{"formula": "the gas-phase dissociation CH2FCH2F → CH2FCHF + H", "case": "parent molecule: 1,2-difluoroethane", "xc": "CCSD(T)//ωB97X-D3(BJ)", "remark": "not checked against measurements", "0 K bond dissociation energy [eV]": 4.23}
{"formula": "interstitial H in amorphous In-Ga-Zn oxide (In:Ga:Zn = 1:3:2)", "case": "mean over samples, Fermi level at the conduction band minimum, against ½H2", "xc": "r2SCAN", "remark": "a learned potential made the glass; the activation energy is too high, to judge by measurements", "combined formation (lowest) and long-range migration energy, E_f + E_b, in the +1 charge state [eV]": 0.41}
{"formula": "rocksalt MgO/BeO (110) superlattice", "case": "alternating layers 2 and 1 cation planes thick, unstressed, P21/m structure, pseudocubic setting with a ≤ b", "xc": "r2SCAN+rVV10", "remark": "this method missed its lab check", "soft-mode wavenumber along a [cm⁻¹]": 407, "wavenumber of the soft transverse optical phonon polarised along b [cm⁻¹]": 407, "frequency of the soft mode polarized along c [cm⁻¹]": 313, "soft-mode fraction of the ionic dielectric tensor component ε_ion,aa": 0.31, "relative weight of the soft mode in the phonon part of the permittivity (E ∥ b)": 0.31, "relative contribution of the soft mode to the lattice dielectric constant along c": 0.17}
{"formula": "Y-doped polar orthorhombic Hf0.5Zr0.5O2 (Pca2₁) with Y on 6.25% of cation sites and charge-compensating vacancies on 1.56% of O sites", "case": "ε_xx = ε_yy = -3% referred to the polar phase's (111) plane, this phase's own lowest-energy orientation, one SQS realization, Hf15Zr15Y2O63", "xc": "r2SCAN+rVV10", "average volume per cation [Å3]": 32.80, "average in-plane stress (positive = tensile, negative = compressive) [GPa]": -12.4}
{"formula": "Li vacancy on Li-terminated L12 Al3Li(100)", "case": "topmost atoms moved to the most favorable positions found, as-cut periodicity retained", "xc": "r2SCAN", "remark": "not checked against measurements; its lowest form is Al vacancy plus Al on Li's site; this form of the face wouldn't be stable in equilibrium", "effective formation energy at 300 °C relative to the stoichiometric bulk crystal [eV]": 0.29}
{"formula": "SiI4 adsorbed on Si-terminated C49-TiSi2(021) (axes a < c < b)", "xc": "detailed balance with unit sticking on optB88-vdW//rev-vdW-DF2", "remark": "the same calculation in rev-vdW-DF2 missed its lab check on binding energies; some starts fell apart, so it may be short-lived", "lg(k_des/s⁻¹) at T = 200 °C": 9.5, "lg(k_des/s⁻¹) at T = 300 °C": 10.8, "lg(k_des/s⁻¹) at T = 400 °C": 11.6}
{"formula": "adsorbate-free Cu (111) facet", "case": "intact adsorbed SiH3, surface coverage 1.14 nm⁻²", "xc": "r2SCAN on r2SCAN+rVV10 geometries", "work function with the adsorbate present [eV]": 4.74}
{"formula": "gas-phase reaction AsH2(tBu) + H2O → AsH2(OH) + isobutane", "xc": "transition-state theory on CCSD(T)//PBE0-D3(BJ)", "remark": "not checked against measurements; the barrier from the reactants' complex may be much higher", "decadic logarithm of the rate per molecule (s⁻¹) at T = 200 °C with 100 Pa of the co-reactant": -27.9, "decadic logarithm of the rate per molecule (s⁻¹) at T = 300 °C with 100 Pa of the co-reactant": -22.6, "decadic logarithm of the rate per molecule (s⁻¹) at T = 400 °C with 100 Pa of the co-reactant": -18.8}